Simulation summary

crystal, space group, system, functional, maximum first-shell bond length around selenium [Å], out-of-plane strain ε⊥ for the (001) orientation [%]
Hf2Sn2S7Se, Cm, +1% biaxial strain in the (001) plane, PBEsol, 2.715, -0.432